substrate-free ZrO2 film 6 cation layers thick, cut parallel to the (010) plane of the monoclinic P21/c crystal, after replacement of 1 O with 1 NH per 27 Å² on each of the two surfaces
functional: r2SCAN+rVV10
remark: not checked against measurements
surface energy γ (mean of both faces, relative to the crystal and free NH3 and H2O at 0 K): 2.30 J/m2
energy measured from bulk monoclinic (P21/c) and reservoirs of free NH3 and H2O at 0 K: 642.0 meV per cation
substitution energy relative to the clean slab, per O replaced by NH, with NH3 as reactant and H2O as by-product (negative if exothermic): 1.173 eV

substrate-free Hf0.5Zr0.5O2 film 5 cation layers thick, cut parallel to the (-111) plane of the monoclinic P21/c crystal, alternating Hf/Zr planes, 1 extra O in peroxide form per face per 44 Å² cell
functional: PBEsol on r2SCAN+rVV10 geometries
remark: not checked against measurements
surface energy γ (mean of both faces, relative to the crystal and free O2 at 0 K): 1.17 J/m2
excess energy over the bulk monoclinic (P21/c) polymorph and free O2 molecules at 0 K: 319.8 meV per cation
ΔE per O added as peroxide (from bare film + O2, ΔE < 0 favourable): 0.106 eV
magnitude of the vacuum-level step across the film: 0.02 eV

a free-standing (001) film of 6 cation layers cut from monoclinic (P21/c) HfO2, with 2 H2O taken up on each face per 26 Å² cell
functional: PBEsol on r2SCAN+rVV10 geometries
remark: the same calculation in r2SCAN+rVV10 missed its lab check
surface energy γ (mean of both faces, relative to the crystal and free H2O at 0 K): -0.14 J/m2
energy of adsorption on the initially bare film, per H2O (negative when energetically favoured): -1.514 eV